We ran BEEF-vdW on Si replacing Bi (site 2 of 3) in nevskite (BiSe) (5.56% Si) (remark: doubtful: the moment doesn't fit the electron count, so bands are partly filled on this k-mesh) and found that its total spin magnetic moment of the cell is 0.767 μ_B and its largest on-site spin moment is 0.089 μ_B.
When a neutral Bi vacancy in a sheet of BiSeBr (36-atom cell) is calculated with GGA-PBEsol, the total spin magnetic moment of the cell is 3 μ_B and the largest on-site spin moment is 0.348 μ_B.
We ran r²SCAN on Co replacing Mg in cubic Mg$_{2}$Ge (1 in 32) and found that its total spin magnetic moment of the cell is 3 μ_B and its largest on-site spin moment is 2.269 μ_B.
When P replacing O (next to 3 Al and 1 Mg) in rhombohedral Mg$_{2}$GaAl$_{3}$O$_{8}$ [R3m] (1 in 32) is calculated with GGA-PBEsol, the total spin magnetic moment of the cell is 1 μ_B and the largest on-site spin moment is 0.411 μ_B.
When a neutral Cr vacancy in CrAg3S4 [I-42m] (32-atom cell) is calculated with GGA-PBEsol (remark: doubtful), the total spin magnetic moment of the cell is 0.859 μ_B.
We ran GGA-PBEsol on Te replacing I in cubic Na$_{4}$BrI$_{3}$ [Pm-3m] (1 in 12) and found that its total spin magnetic moment of the cell is 1 μ_B and its largest on-site spin moment is 0.472 μ_B.
When Zn substituting for Ga in InGaWO6 [P-421m] (1 in 4) is calculated with r2SCAN+rVV10 (remark: doubtful), the total spin magnetic moment of the cell is 0.257 μ_B and the largest on-site spin moment is 0.031 μ_B.
We ran r²SCAN on Ge replacing As (site 3 of 4) in rhombohedral InAl$_{4}$PAs$_{4}$ [R3m] (1 in 16) (remark: doubtful: the moment doesn't fit the electron count, so bands are partly filled on this k-mesh) and found that its total spin magnetic moment of the cell is 0.556 μ_B and its largest on-site spin moment is 0.092 μ_B.
When Mn replacing Co in hexagonal CoPt$_{3}$ [P-6m2] (1 in 9) is calculated with HSE12s (remark: doubtful), the total spin magnetic moment of the cell is 28.3 μ_B.
When Hf replacing Bi in monoclinic BiBO$_{3}$ [P2$_{1}$/c] (1 in 8) is calculated with r²SCAN, the total spin magnetic moment of the cell is 1 μ_B and the largest on-site spin moment is 0.210 μ_B.
When Cl replacing S in orthorhombic BaAu$_{2}$SnS$_{4}$ [I222] (1 in 16) is calculated with r2SCAN+D3(BJ), the total spin magnetic moment of the cell is 1 μ_B and the largest on-site spin moment is 0.192 μ_B.
When Sr replacing Bi (site 3 of 3) in tsumoite (BiTe) (1 in 18) is calculated with LDA (remark: doubtful: a missing or small moment may come from starting with too little spin, or none), the total spin magnetic moment of the cell is 0.000 μ_B and the largest on-site spin moment is 0.000 μ_B.
When Si replacing B (site 4 of 5) in monoclinic In$_{2}$B$_{5}$N$_{7}$ [Cm] (1 in 15) is calculated with HSE (remark: doubtful), the total spin magnetic moment of the cell is 1 μ_B.
We ran GGA-PBEsol on Te replacing I in orthorhombic CsH$_{2}$I [Pmmn] (1 in 8) and found that its total spin magnetic moment of the cell is 1 μ_B and its largest on-site spin moment is 0.341 μ_B.
We ran HSE03 on Mg replacing Ni (site 1 of 2) in rhombohedral SrNi$_{4}$O$_{8}$ [R-3m] (6.25% Mg) and found that its total spin magnetic moment of the cell is 6 μ_B and its largest on-site spin moment is 1.669 μ_B.
When Cr replacing vanadium in orthorhombic TaVO$_{5}$ [Pnma] (1 in 4) is calculated with r²SCAN, the total spin magnetic moment of the cell is 1 μ_B and the largest on-site spin moment is 0.767 μ_B.
We ran r2SCAN+D4 on Ag replacing Hg (site 1 of 2) in tetragonal BeHg$_{3}$S$_{4}$ [I-42m] (1 in 24) and found that its total spin magnetic moment of the cell is 0.920 μ_B and its largest on-site spin moment is 0.151 μ_B.
When Na replacing Ga in chalcopyrite CuGaS$_{2}$ [I-42d] (1 in 8) is calculated with r²SCAN (remark: doubtful: the moment doesn't fit the electron count, so bands are partly filled on this k-mesh), the total spin magnetic moment of the cell is 0.594 μ_B and the largest on-site spin moment is 0.058 μ_B.
We ran GGA-PBEsol on As replacing S (site 1 of 2) in monoclinic Ag$_{2}$Al$_{2}$S$_{3}$Te [C2] (1 in 12) (remark: doubtful) and found that its total spin magnetic moment of the cell is 0.333 μ_B and its largest on-site spin moment is 0.081 μ_B.
We ran PBEsol+SOC on N replacing O (4-fold site) in trigonal RbCrS$_{2}$O$_{8}$ [P-3] (1 in 24) and found that its total spin magnetic moment of the cell is 7.999 μ_B, its largest on-site spin moment is 2.689 μ_B and its largest absolute orbital contribution to an atom's magnetic moment is 0.037 μ_B.
We ran OFR2 on a neutral vacant Pd site (site 4 of 5) in tetragonal CrPd$_{14}$Te [P4/mmm] (32-atom cell) (remark: doubtful) and found that its total spin magnetic moment of the cell is 5.516 μ_B.
We ran HSE on Se replacing Ag in delafossite AgInO$_{2}$ [R-3m] (1 in 16) and found that its total spin magnetic moment of the cell is 1 μ_B and its largest on-site spin moment is 0.414 μ_B.
When P replacing O (site 2 of 2) in orthorhombic Ca$_{2}$MgO$_{3}$ [Immm] (1 in 15) is calculated with LDA, the total spin magnetic moment of the cell is 1 μ_B and the largest on-site spin moment is 0.266 μ_B.
When Nb replacing W in tetragonal WVO$_{4}$ [P-42$_{1}$m] (25% Nb) is calculated with GGA-PBEsol (remark: doubtful: the cells may be in different spin or electronic states, so their differences needn't come from the stated change), the total spin magnetic moment of the cell is 3.591 μ_B.